At the N12 level, UAsTe in P4/nmm shows a density of states within about 0.2 eV of the Fermi level of 1.881 states/eV per atom, a spin polarisation near the Fermi level of 87.28 % and a largest spin moment on one atom of 2.286 μB. Measurements on UAsTe (I4/mmm) find an ordered moment of 1.29 μB (for U, neutron diffraction).
At the MACE-MPA-0 (machine-learned potential) level, Nb2PtCo3 in R-3m shows a bulk modulus of 230 GPa.